Crystal & Symmetry & Functional & HfWO$_4$–TiWO$_4$ mixing energy (C2/m endmembers as reference) [meV atom⁻¹] \\
\hline
W$_2$TiHfO$_8$ & Cm & r2SCAN & 10.14 \\